monoclinic SrTh₂GeNb₂O₁₂ in #15 (temperature: 600) was studied in Boltzmann equation in r2SCAN, where its mean width of the phonons, as a share of their frequency, at 600 K by the Boltzmann equation in r2SCAN equals 5.84 % and its share of the lattice thermal conductivity that is tunnelling between modes at 600 K by the Boltzmann equation in r2SCAN equals 46.82 %.
monoclinic Ag₅Mn₄Ga₅CrTe₁₅ in #8 (temperature: 600) was studied in Boltzmann equation in r2SCAN, where its mean width of the phonons, as a share of their frequency, at 600 K by the Boltzmann equation in r2SCAN equals 6.34 %.
monoclinic La₃Mg₂TaO₉ in #14 (temperature: 600) was studied in Boltzmann equation in r2SCAN, where its mean width of the phonons, as a share of their frequency, at 600 K by the Boltzmann equation in r2SCAN equals 5.98 % and its share of the lattice thermal conductivity that is tunnelling between modes at 600 K by the Boltzmann equation in r2SCAN equals 47.05 %.
cubic Y₃Ga₃Cr₂O₁₂ in #230 (temperature: 600) was studied in Boltzmann equation in r2SCAN, where its mean width of the phonons, as a share of their frequency, at 600 K by the Boltzmann equation in r2SCAN equals 2.89 %.